Calculated properties

RuAg<sub>2</sub> (space group Fm-3m), (111) slab, 14.4 Å thin film | PET-OMat-S (machine-learned potential) | surface formation energy 0.77 J/m²